Calculated properties

With r²SCAN with HSE06 band edges, we obtain for interstitial Si in Ga3AlP4 in P-43m (an ordered alloy) (remark: a lower state may be missing; such peaks were too low in GaN) a peak photon energy emitted if hole capture by the +1 charge state is radiative of 1.22 eV. Calculations on an antimony-for-indium substitution in ordered In0.5Al0.5P in No. 115 with r²SCAN with HSE06 band edges (remark: such peaks were too low in GaN) yield a peak photon energy emitted if hole capture by the 0 charge state is radiative of 1.11 eV. With r²SCAN with HSE06 band edges, we obtain for a palladium-for-aluminum substitution in Al3 N4 Y1 in No. 8 (ordered alloy, Wyckoff position 2a, coordinated by 4 N at an average distance of 1.95 Å) (remark: such peaks were too low in GaN) a peak photon energy emitted if hole capture by the -1 charge state is radiative of 1.40 eV. Calculations on Bi on S's site in Ge4SeS3 in P-1 (an ordered alloy, on the 2i site with 3 Ge neighbours at a mean 2.43 Å) with r²SCAN+rVV10 with HSE06 band edges (remark: such peaks were too low in GaN; this method missed its lab check on levels) yield an emission peak energy for radiative electron capture in charge state 0 of 0.88 eV. With r²SCAN with HSE06 band edges, we obtain for a platinum-for-zirconium substitution in ordered Hf0.5Zr0.5O2 in No. 65 (remark: a charge may not be stable; such peaks were too low in GaN) a peak photon energy emitted if hole capture by the -1 charge state is radiative of 1.95 eV.